Compound, System, Method, Remark, Result
Si(100)-(2×1):Br with Br–Si–Si–Br dimers, "Al atom (in C2H6Al; bonded to 2 C, and to Br of the surface) of reacted AlMe3 (split into C2H6AlBr (with Br from the slab, with no bond to the surface) and CH3 (on Si)), 0.85 nm⁻² coverage", HSE06 ΔSCF on r2SCAN+rVV10 geometries, "its lab check passed, but had no case like this; its calibration, in a metal, may not carry over; other products may be lower", "Al 2p3/2 core ionization energy (relative to the vacuum level of the surface with no adsorbate, calibrated using one experimental peak) 79.18 eV"
bare amorphous Al2O3, "surface Al atom (bonded to 3 O, and to C of the adsorbate; 0.1 Å below the adsorbate-free surface's top heavy atom) beside reacted ZnEt2 (split into C2H5Zn (on O) and C2H5 (on Al)), coverage 0.90 per nm²", HSE06 ΔSCF on r2SCAN+rVV10 geometries, "its lab check passed, but had no case like this; one small patch, and a learned potential made the glass; its calibration, in a metal, may not carry over; other products may be lower", "Al 2p3/2 core ionization energy (relative to the vacuum level of the surface with no adsorbate, calibrated using one experimental peak) 79.06 eV"
"AlN(0001), with three F for every four top Al atoms", "surface Al atom (bonded to 3 N; 2.0 Å below the adsorbate-free surface's top heavy atom) beside intact adsorbed SiH2Cl2, coverage 1.00 per nm²", PBEsol ΔSCF on r2SCAN+rVV10 geometries, "its lab check passed, but had no case like this; the slab has an unscreened polarization field; the slab's own field lowers the top's lines by roughly 0.55 eV against the substrate's; its calibration, in a metal, may not carry over; at best metastable, as a reacted form is lower; a bond of the surface opens", "Al 2p3/2 core ionization energy (relative to the vacuum level of the surface with no adsorbate, calibrated using one experimental peak) 80.56 eV"
Al(111) (clean surface), "surface Al atom (bonded to 9 Al, and to Si of the adsorbate; 0.2 Å above the adsorbate-free surface's top heavy atom) beside the adsorbed product of the step SiH4 → SiH3* + H*, 0.91 nm⁻² coverage", r2SCAN ΔSCF on r2SCAN+rVV10 geometries, "its lab check passed, but had no case like this; the product may have lower forms", "Al 2p3/2 core-level binding energy relative to EF (calibrated against one experimental peak) 72.43 eV; Al 2p3/2 binding energy shift relative to the substrate peak -0.22 eV; initial-state contribution to the Al 2p3/2 core-level shift relative to the substrate peak -0.24 eV; Al 2p3/2 XPS shift due to final-state effects, measured from the substrate's own peak 0.02 eV"